First-principles data

* SrB2PbO6 (R-3): LDA (remark: doubtful: it includes the strain energy of another functional's geometry) formation energy from the elements -2.46 eV per atom
* TaRuPt4 (F-43m): LDA (remark: doubtful: the run may have ended in a false, metastable or unconverged electronic or spin state) N(E) within ~0.2 eV of EF 1.072 states/eV per atom, largest on-site spin moment 0.000 Bohr magnetons
* TaAu (P4/mmm, #123): RPA@r2SCAN formation energy from the elements -0.02 eV per atom
* BaCaCdAs2 (Cmc2_1, #36): r²SCAN me* 0.34 mₑ
* Sr2HfMoO6 (Fm-3m): PBEsol N(E) within ~0.2 eV of EF 0.407 states/eV per atom, G_Hill 90.45 GPa, E_VRH 233.7 GPa, c11 385.0 GPa, c12 88.21 GPa, c44 64.18 GPa
* V7Ru (I4/mmm, #139): r²SCAN a-axis lattice constant 4.216 Å, c 11.89 Å, crystal density 7.191 g/cm3, avg. NN distance rNN 2.554 Å
* Ta6W (C2/m), +4.5% biaxial strain in the (010) plane: r²SCAN a-axis lattice constant 10.89 Å, b lattice parameter 3.110 Å, c 7.715 Å, crystal density 16.31 g/cm3, avg. NN distance rNN 2.836 Å, shortest W–neighbor distance in the first coordination shell 2.811 Å
* SrNi2Sn2 (I4/mmm, #139): r²SCAN volume per atom 21.5 Å³ per atom
* HfTa2C (Cmmm, #65), +2% strain applied along the [100] axis: r²SCAN volume per atom 16.2 Å³ per atom
* Sr2CN2H2 (P-3m1): rSCAN formation energy from the elements -0.84 eV per atom
* Rb3RhH6 (Fm-3m): PET-OMat-S (machine-learned potential) longitudinal sound velocity vl (polycrystalline) 3.291 km/s, polycrystalline shear wave velocity 1.916 km/s, Debye temperature from elastic wave velocities 246.3 K
* POBr3 (Pmn21), on the lattice of POCl3: rev-vdW-DF2 directionally averaged hole effective mass (harmonic mean) 1.231 mₑ
* C4H5BrAtN3 (P-1): r2SCAN+D3(BJ) directionally averaged hole effective mass (harmonic mean) 4.941 mₑ
* K4AuCuAsP (Cm), at 2 GPa: HSE06 me* 0.35 mₑ
* La2FeScSe6 (Fm-3m): MACE-MPA-0 (machine-learned potential) volume per atom 23.8 Å³ per atom
* HfSnO4 (Pm, #6): HSEsol volume per atom 11.3 Å³ per atom
* VFe2 (I4/mmm, #139): PBEsol (remark: doubtful) formation energy from the elements -0.14 eV per atom
* CoPd2Zn (P4mm), +1.5% biaxial strain in the (001) plane, other dimensions held: HSE06 computed E_gap 0.00 eV
* Cu2CdGeSe2Te2 (Fmm2, #42), -2.4% strain applied along the [100] axis: r²SCAN N(E) within ~0.2 eV of EF 0.025 states/eV per atom, E(ε) − E(0) 3.158 meV per atom, longitudinal stress in uniaxial tension (+) or compression (−) -1.611 GPa
* TiMoReS6 (P3m1): r2SCAN+rVV10 a-axis lattice constant 3.248 Å, c 17.90 Å, crystal density 5.304 g/cm3, avg. NN distance rNN 2.405 Å, shortest Ti–neighbor distance in the first coordination shell 2.402 Å, first-shell Ti bond distance (max.) 2.418 Å
* Sr12Ag2MgIn (Cmmm): PBEsol formation energy from the elements -0.11 eV per atom
* YIn3Ge4O14 (R-3m, #166): MACE-MPA-0 (machine-learned potential) (remark: without LO-TO splitting) highest Γ-point phonon frequency 742 cm-1
* Ga2S2Te (Immm, #71): PBEsol N(E) within ~0.2 eV of EF 0.224 states/eV per atom
* MnPd4CuGa2 (P4/mmm, #123): PBEsol formation energy from the elements -0.46 eV per atom
* MnIr3O8 (R-3m), +1% uniaxial strain along [11-20]: HSE06 (remark: doubtful: the cells may be in different spin or electronic states, so their differences needn't come from the stated change) largest on-site spin moment 3.407 Bohr magnetons
* K2HfClBr5 (I4mm): r²SCAN (remark: doubtful) me* 1.31 mₑ
* Hg2MgTe3 (I4/mmm, #139): OFR2 computed E_gap 0.00 eV
* Y2PtZnO6 (R-3): HSE06 formation energy from the elements -2.32 eV per atom
* BaSrGe4O6 (Amm2): r²SCAN formation energy from the elements -2.02 eV per atom
* BaAu2Al2 (P4/nmm, #129): LDA N(E) within ~0.2 eV of EF 0.618 states/eV per atom
* Pd2B (P6_3/mmc, #194): MACE-MPA-0 (machine-learned potential) G_Hill 34.67 GPa, E_VRH 96.25 GPa, c11 194.0 GPa, c12 134.6 GPa, c13 90.10 GPa, c33 276.7 GPa
* Cd2Hg3Te5 (I-4m2, #119): WC formation energy from the elements -0.22 eV per atom